DFT results

We ran GGA-PBEsol on tetragonal PbZrBa$_{2}$O$_{6}$ (space group P4/mmm) and found that its ρ is 7.315 g/cm^3, its mean nearest-neighbour distance is 2.275 Å, its unit-cell parameter a is 4.242 Å, its lattice parameter c is 8.441 Å and its avg. NN distance at the Zr site (6 neighbors) is 2.101 Å. When rhombohedral VLiO$_{2}$ (space group R$\bar{3}$m) (under uniaxial strain of -3% in the [0001] direction) is calculated with GGA-PBEsol, the cell volume per atom is 8 Å³ per atom. We ran HSE on In4PAs3 (space group Amm2) and found that its theoretical band gap is 0.4 eV. We ran DFT-LDA on PbCdSe2 (space group R3m) and found that its cell volume per atom is 28 Å³ per atom. We ran r²SCAN on gamma-HMnO2 (space group P21/c) (+1.5% shear strain between [100] and [010]) and found that its net magnetic moment μ is 0.0 μB per atom. We ran GGA-PBEsol on monoclinic ZrLu (space group Cm) and found that its unit-cell parameter a is 11.93 Å, its unit-cell parameter b is 3.294 Å, its lattice parameter c is 11.48 Å, its ρ is 8.982 g/cm^3, its mean nearest-neighbour distance is 3.155 Å and its lattice angle β of the conventional cell is 119.2 deg. When trigonal GaIn$_{3}$Se$_{2}$S$_{2}$ (space group P3m1) is calculated with PBE+D3(BJ), the C13 is 13.27 GPa, the C33 is 34.46 GPa and the C44 is 9.79 GPa. When monoclinic CuIrTi$_{2}$ (space group P2$_{1}$/m) is calculated with PET-OMat-S (machine-learned potential), the bulk modulus is 140 GPa.